HSE06 (partly with r²SCAN force constants) + T-matrix run on diamond cubic Si (Fd3̄m), O_Si defect, neutral charge state, relaxed off-site O, interstitial-vacancy-like configuration (remark: not checked against measurements; from a small supercell, whose images affect the defect strongly) finished: resonant frequency of phonon–defect scattering = 2.0 THz
r²SCAN + T-matrix run on diamond (C), Feᵢ defect, q = -1, 1 unpaired spin (remark: not checked against measurements; leaves out scattering by the defect's spin or reorientation; rough, as its spin state depends on the k-points) finished: resonant frequency of phonon–defect scattering = 4.1 THz
HSE06 (partly with r²SCAN force constants) + T-matrix run on wurtzite GaN (P63mc), F on N's site, charge +2 (remark: not checked against measurements; the defect's scattering is probably a little low; a weak resonance can come from the cell's size) finished: resonant frequency of phonon–defect scattering = 3.0 THz
HSE06 (partly with r²SCAN force constants) + T-matrix run on MgO (Fm-3m), interstitial Fe, charge +2, 4 unpaired electrons (remark: not checked against measurements; the defect's scattering is probably a little low; a weak resonance can come from the cell's size; leaves out scattering by the defect's spin or reorientation) finished: resonant frequency of phonon–defect scattering = 1.7 THz
r²SCAN + T-matrix run on zinc-blende BP (F4̄3m), Hᵢ defect, q = +1 (remark: not checked against measurements; rough, as an atom is too loosely held to be harmonic; its structure depends on the supercell's size) finished: resonant frequency of phonon–defect scattering = 3.5 THz
r²SCAN + T-matrix run on wurtzite BeO, S_O defect, uncharged (remark: not checked against measurements) finished: resonant frequency of phonon–defect scattering = 8.1 THz
PBEsol (partly with r²SCAN force constants) + T-matrix run on zinc-blende BN, Mg_B defect, charge state +1, 2 unpaired electrons (remark: not checked against measurements; the defect's scattering is probably a little low; a weak resonance can come from the cell's size; leaves out scattering by the defect's spin or reorientation; rough, as its spin state depends on the k-points) finished: resonant frequency of phonon–defect scattering = 8.3 THz
HSE06 (partly with r²SCAN force constants) + T-matrix run on alpha-Ga2O3 (R-3c), As on O's site, charge -1 (remark: not checked against measurements; the defect's scattering is probably a little low; a weak resonance can come from the cell's size) finished: resonant frequency of phonon–defect scattering = 1.8 THz
HSE06 (partly with r²SCAN force constants) + T-matrix run on zinc-blende AlP (F4̄3m), Y_Al defect, uncharged (remark: not checked against measurements; from a small supercell, whose images affect the defect strongly) finished: resonant frequency of phonon–defect scattering = 2.0 THz
r²SCAN + T-matrix run on baddeleyite (O₂Zr), Sb_Zr defect, q = +1 (remark: not checked against measurements; the defect's scattering is probably a little low; a weak resonance can come from the cell's size; the host's anharmonic force constants fit less well than usual) finished: resonant frequency of phonon–defect scattering = 2.1 THz
HSE06 (partly with r²SCAN force constants) + T-matrix run on zinc-blende InP (F4̄3m), Hᵢ defect, q = -1 (remark: not checked against measurements; the defect's scattering is probably a little low; a weak resonance can come from the cell's size; rough, as an atom is too loosely held to be harmonic; rough, as it relaxed to another structure than r2SCAN's; that move may be an artifact of one k-point) finished: resonant frequency of phonon–defect scattering = 0.10 THz
HSE06 (partly with r²SCAN force constants) + T-matrix run on w-AlN, Sb_Al defect, uncharged (remark: not checked against measurements) finished: resonant frequency of phonon–defect scattering = 2.6 THz